Calculated properties

formula, space group, case, functional, remark, result
zircon-type ZrSiO₄, -, "pair made of a La-for-Zr substitution and a La-for-Zr substitution, charge +2, spin 2, about C2 symmetry", HSE06, the defect's images may have set the spin's place, total spin population on the La atoms 0.02 electrons; total spin population on the O atoms 4.12 electrons; total spin population on the Si atoms -0.05 electrons; total spin population on the Zr atoms -0.08 electrons
zinc-blende InP, F-43m, "B on In's site next to interstitial H, charge -1, C3v symmetry, local vibrational mode: the 6th highest of 7 found about its light atoms, in a phonon gap", r2SCAN, "its lab check passed, but had no case like this; the defect has a further local mode, which wasn't calculated", harmonic frequency 274 1/cm; ω_harm (defect B: ¹¹B → ¹⁰B) 275 1/cm
wurtzite gallium nitride, -, "pair made of a Ca-for-Ga substitution and a P-for-N substitution, net spin 1 μB at charge 0 and 0 μB at charge -1", HSE06, the pair isn't bound at some charges, ΔQ (0/-1) 2.24 amu^½ Å; largest single-atom relaxation between charge states 0 and -1 0.19 Å
fluorite calcium fluoride, -, "pair made of a Na-for-Ca substitution and an Y-for-Ca substitution, in its lowest form at each charge", HSE06, not checked against measurements, (0/+) defect level above the top of the valence band 0.84 eV; rate of change with pressure of E_T − E_V for the (+1/0) level -10 meV/GPa; pressure coefficient of E_C − ε(+1/0) 86 meV/GPa
"hydroxylated m-HfO₂(1̄11) (2.3 terminal OH, 2.3 bridging OH and 2.3 H₂O per nm²)", -, "reaction O-H* + GaMe3 → O-GaMe2* + CH4 (first ligand exchange), 1.31 nm² cell", r2SCAN+rVV10, this method missed its lab check on barriers; other bonds change too, "surface reaction barrier from the adsorbed reactant, E_act 0.72 eV; energetic span of the reaction path, desorption included (largest rise from any state to a later one) 0.72 eV"
reaction ScCp2Cl* + H* → ScCp2* + HCl* on Al/Sc-terminated Al3Sc(111) precovered with 10.3 H per nm², -, 2.03 nm² cell, harmonic transition-state theory on optB88-vdW//rev-vdW-DF2, "the same calculation in rev-vdW-DF2 missed its lab check on clean surfaces' barriers; the saddle has no imaginary mode on a rigid slab; may be too fast, as any rise to the separated fragments isn't counted", "200 °C forward rate constant per site at unit coverages, log10(k/s⁻¹) -6.4; 300 °C forward rate constant per site at unit coverages, log10(k/s⁻¹) -3.0; 400 °C forward rate constant per site at unit coverages, log10(k/s⁻¹) -0.7"
"In-Ga-Zn oxide (amorphous, 1:4:1 metal atomic ratio)", -, "In atom (bonded to 6 O; 2.77 Å from the defect) at an O vacancy with one H 2.6 Å away (charge -1; as H on metal; the missing O was bonded to 1 In and 2 Ga; the metals nearest to the vacant site are Ga at 1.4 Å, In at 1.9 Å, Ga at 2.1 Å, Zn at 3.1 Å and Ga at 3.4 Å)", LAK on r2SCAN geometries, "such values missed their lab check, which had only other elements; a learned potential made the glass; metals trap two of the electrons, and in HSE06 such forms are almost never as stable as charge +1", ¹¹⁵In quadrupolar coupling constant C_Q 168 MHz
O_i in a-InGaZnO₄ (quench rate 270 K/ps), -, mean over sites, HSE06 (relaxed in HSE06), "a learned potential made the glass; not checked against measurements, and a related check on crystals missed", correlation energy U -0.60 eV
clean m-ZrO₂(1̄11), -, "surface O atom (bonded to 3 Zr, and to Mg of the adsorbate; 0.6 Å below the adsorbate-free surface's top heavy atom; one of 2 alike) beside intact adsorbed MgCp2, coverage 0.75 per nm²", r2SCAN on r2SCAN+rVV10 geometries, "partly dissociated, with a bond stretched by over 18%", "ground-state QTAIM charge of O -1.41 e; Bader charge on core-ionised O, counting the hole's positive charge -0.86 e; range (max − min) of O 1s shifts over like atoms in the initial-state approximation 0.29 eV"
"In-Ga-Zn oxide (amorphous, 3:2:1 metal atomic ratio)", -, "O atom (bonded to 3 In and 1 Zn; 3.46 Å from the defect) at an O vacancy with one H 2.8 Å away (charge -1; as H on metal; the missing O was bonded to 4 In; the metals nearest to the vacant site are In at 1.7 Å, In at 2.0 Å, In at 2.2 Å, In at 2.4 Å and Ga at 3.4 Å)", LAK on r2SCAN geometries, "such values missed their lab check; a learned potential made the glass; it may ionize in a larger cell; metals trap two of the electrons, and in HSE06 such forms are almost never as stable as charge +1", ¹⁷O quadrupolar coupling constant C_Q -0.41 MHz
surface step BH₃* + F* → BH₂* + HF* on an Ru(0001) slab carrying 11.8 preadsorbed F atoms per nm², -, 1.02 nm² cell, rev-vdW-DF2, "this method missed its lab check on clean surfaces' barriers; only an estimate, as no saddle converged", activation barrier with respect to the separately adsorbed reactants 1.53 eV
cleavage of adsorbed SiH₃CH₃ to adsorbed SiH₂CH₃ plus adsorbed H on Ru/Si-terminated CsCl-type RuSi(110) precovered to 2.1 tmm per nm², -, "0.97 nm² cell, tmm: trimethylenemethane", harmonic transition-state theory on rev-vdW-DF2, this method missed its lab check on clean surfaces' barriers, "log10 of the reverse reaction rate per site in s⁻¹ at unit coverages and 300 °C 7.8; log₁₀ of the reaction probability per gas-surface collision at 300 °C, without blocking by the layer 0.0"
"Si₀.₅Ge₀.₅(100)-(2×1) surface, each dimer atom capped by one Cl", -, "etch step (*Ge)(*Si)(*SiCl)GeCl + Cl(g) → (*Ge)(*SiCl)GeCl2 + *Si• (Cl• breaking the Ge-Si back bond, from the Ge side), at a site where one Ge atom starts bonded to Cl at 2.16, Si at 2.41, Si at 2.47, Ge at 2.44 Å, 1.22 nm² cell", HSE06-D3(BJ)//r2SCAN+rVV10 with a ωB97M-V cluster correction, not checked against measurements; one random arrangement of the alloy; without the halogen atom's spin-orbit coupling, "adsorption energy E_ads prior to reaction, with negative values for exothermic adsorption -0.20 eV"
the aqueous cleavage of the Si-O bond of SiF3-OZr(OH)3 (a cluster model of a silicate of Zr) by water (helped by H3PO4), -, "3 further explicit waters, etchant at 1 mol/L, associative path", LC-ωPBE-D3(BJ)/SMD//B3LYP-D4, "this method missed its lab check; includes the metal's uptake of water; the metal may hold too few waters; forms with a further bridge, which can be much lower, were left out", "ΔG of the reactant complex vs. separated reactants (25 °C) -44.8 kJ/mol; Gibbs energy change at 25 °C on going from the separated reactants to transition state 1 (Si-O formation accompanied by 2 H transfers) -22.3 kJ/mol; ΔG of the first intermediate (adduct) vs. separated reactants at 25 °C -49.2 kJ/mol; Gibbs free energy of the second transition state (H transfer) relative to the separated reactants at 25 °C -33.1 kJ/mol; ΔG of the second intermediate vs. separated reactants (adduct, 25 °C) -37.0 kJ/mol; TS3 free energy vs. free reactants (Si-O bond rupture, 25 °C) -5.1 kJ/mol"
amorphous Al2O3 on amorphous SiO2, -, O atom (bonded to 4 Al at 1.82 to 1.99 Å; 4.8 Å from the defect's centre; 1.6 Å into the amorphous Al2O3 from the interface) at an O vacancy with added 2 F (charge 0; 1.8 Å into the amorphous Al2O3 from the interface) in a stack, r2SCAN ΔSCF on HSE06 geometries, atoms' shifts narrowly missed their lab check; one small model of the interface; includes a wider rearrangement of the stack, defect-induced shift in the O 1s binding energy of the same atom 0.44 eV
non-polar orthorhombic (Pbcn) HfO2 with La on 6.25% of the cation sites and Nb on 6.25% of the cation sites, -, "clamped to the polar phase's (001) plane at -2% biaxial strain, in its own lowest orientation, one quasi-random Hf28La2Nb2O64 cell", PBEsol, not checked against measurements, shortest edge length of the pseudo-cubic unit cell 4.955 Å; intermediate axis length of the pseudocubic unit cell 5.147 Å; largest pseudocubic lattice parameter 5.646 Å
gaseous In(OMe), -, name: methoxoindium, G0W0@ωB97X-D3(BJ)//ωB97X-D3(BJ), not checked against measurements, "E_B of occupied level 8 (numbered from the HOMO, degenerate levels grouped) 24.3 eV; E_B of occupied level 9 (numbered from the HOMO, degenerate levels grouped) 29.2 eV"
bare Rh(111), -, "band of the symmetric C-H stretch of CH3 bonded to O (one mode per cell) at the reacting site before the step OMe* + H* → MeOH (earlier: MeOH dissociates at a bond to H), 1.0 nm² cell", r2SCAN+rVV10, not checked against measurements, IR band intensity per simulation cell (electric field along the surface normal) 22 km/mol
AuAl₂ (purple plague), "Fm3̄m, #225", Ga-for-Au substitution, optB86b-vdW on r2SCAN geometries, not checked against measurements, dissolution energy of Ga with elemental bulk Ga and Au as reference states 1.41 eV
formation of [Pd(C₃H₄N₂)₂(H₂O)₂]²⁺ from [Pd(C₃H₄N₂)(H₂O)₃]²⁺ and C₃H₄N₂ in aqueous solution with release of H₂O, -, "ligand, in any protonation state: imidazole", ωB97M-V/SMD//B3LYP-D4 with 12 explicit outer waters plus a DLPNO-CCSD(T) correction found without them, the same calculation in ωB97M-V/SMD missed its lab check; the method's mean absolute error on like measurements is 2.3 log units; a structure keeps a stray imaginary mode, log10 of the stability constant at 25 °C 10.7
silicon-rich hydrogenated amorphous silicon nitride (SiN:H) with 13% H (modelled as Si52N56H16), -, "reaction Si-H + HCl → Si-Cl + H2 of one molecule with one Si-H bond, at one 1.49 Å bond picked as typical, with the attacked Si bonded to 1 H, 1 N and 2 Si, and the leaving H to 1 Si", r2SCAN on r2SCAN+rVV10 geometries, "barely checked against measurements; the glass is a bond-switching model; probably about 0.2 eV too low, to judge by coupled cluster on molecules", transition-state energy relative to the gas-phase molecule and pristine glass 1.68 eV; activation energy relative to the molecule's lowest-energy state next to the bond 1.47 eV
wurtzite ZnO with Ce on 4.17% of the cation sites and compensating vacancies on 4.17% of the cation sites, -, "stress-free, one quasi-random Zn44Ce2O48 cell", r2SCAN, the same calculation in r2SCAN+rVV10 missed its lab check, electronic dielectric constant in the basal plane 4.36; high-frequency relative permittivity ε_∞ along c 4.48
near-interface Ge dangling bond with two O and one Ge back-bonds at GeO₂ on Ge(001) (model 2), -, "1.1 Å into the amorphous GeO2 from interface 1, total charge 0, reaction: Ge-H + HF → Ge-F + H2", r2SCAN, one path at one site in one model; only H's modes are counted; not checked against measurements, "vibrational zero-point term in the forward activation barrier for ¹H -0.133 eV; zero-point energy correction to the forward activation energy, with deuterium -0.094 eV; zero-point shift of the backward barrier, protium -0.053 eV; zero-point contribution to the barrier of the back reaction with deuterium -0.037 eV; ZPE correction to the reaction energy (H) -0.080 eV; zero-point energy contribution to ΔE of reaction, with deuterium -0.057 eV"
Au, Fm-3m, "interstitial C at the coherent twin boundary on (111), relative to its lowest site in the bulk", RPBE on rescaled r2SCAN geometries (VASP), not checked against measurements, "segregation energy at a site with 4 gold neighbours, 1.8 Å from the fault centre -0.069 eV"